DFT results

Within PET-OMAD-S (machine-learned potential), CuAu-ordered InGaSb2 is found to have an average volume per atom of 31.5 Å³ per atom. chalcopyrite LiGaTe2 (space group I-42d) was studied in DFT-LDA, where its average volume per atom equals 28.2 Å³ per atom.